{"formula": "Ba2NbTiO6", "sg": "P4/mmm", "case": "neutral Ba vacancy, 30-atom cell", "xc": "vdW-DF-cx", "density of states within about 0.4 eV of the Fermi level [states/eV per atom]": 0.111}
{"formula": "D03 Fe3Co", "sg": "Fm-3m, #225", "xc": "PBE", "density of states within about 0.4 eV of the Fermi level [states/eV per atom]": 0.650, "spin polarisation near the Fermi level [%]": -8.73, "shear modulus (Hill average) [GPa]": 94.63, "Young's modulus (Hill average) [GPa]": 243.4, "largest spin moment on one atom [μB]": 2.608, "energy of mixing from Fe and Co in the Im-3m structure [meV/atom]": -64.70}
{"formula": "NbGe2", "sg": "P3_212, #153", "case": "neutral missing Nb atom, supercell size: 27 atoms", "xc": "WC", "density of states within about 0.4 eV of the Fermi level [states/eV per atom]": 0.364}
{"formula": "HfZr3Au6In6", "sg": "I-42m, #121", "case": "Sn on the In site (next to 4 Au, 2 Hf, 4 In and 2 Zr), doped with 8.33% tin", "xc": "PBE", "density of states within about 0.4 eV of the Fermi level [states/eV per atom]": 0.605}